Simulation summary

DFT (r2SCAN) run on Ga2O3 with an amorphous structure, O atom (neighbours Ga at 1.85 Å (which has 4 O), Ga at 1.89 Å (4 O), Ga at 2.07 Å (5 O); 2.68 Å from the defect) at interstitial H (charge -1; as H on metal; nearest metals Ga at 1.6 Å, Ga at 2.3 Å, Ga at 3.0 Å, Ga at 3.1 Å and Ga at 3.2 Å) (remark: such values missed their lab check; a learned potential made the glass; usually not the lowest form at this charge) finished: NQCC C_Q for ¹⁷O = 5.71 MHz, asymmetry parameter of the nuclear quadrupole interaction = 0.35